Computed values

At the DFT-r2SCAN level, a (102)-oriented surface of orthorhombic strontium cadmium oxide SrCdO2 (space group Pnma, #62) shows an E_vac − E_VBM of 4.2 eV. According to DFT-r2SCAN, MgBe35(CN2)36 (space group I-42m) has a formation energy per atom of -0.5 eV atom⁻¹. According to r²SCAN with the RPA's correction, orthorhombic PtSi (space group Pnma) has an average vacancy-set energy with RPA correction of 0.56 eV. According to DFT-r2SCAN, triclinic Au9NO11Si2 (space group P1, #1) has a formation energy per atom of -0.6 eV atom⁻¹.